a-InGaZnO4 (cooling rate 3 K/ps), O atom (bonded to 1 In, 1 Ga and 1 Zn; 3.68 Å from the defect) at an O vacancy (charge 0; the missing O was bonded to 1 In, 1 Ga and 1 Zn; nearest metals In at 1.7 Å, Zn at 2.0 Å, Ga at 2.1 Å, Zn at 2.8 Å and Ga at 3.1 Å) by r2SCAN meta-GGA (remark: not checked against measurements; a learned potential made the glass; it may ionize in a larger cell; with the core hole its sign may differ) -> initial-state O 1s binding-energy shift (relative to its element's mean in the defect-free film) -0.04 eV, initial-state O 1s binding-energy shift (relative to the same atom without the defect) -0.07 eV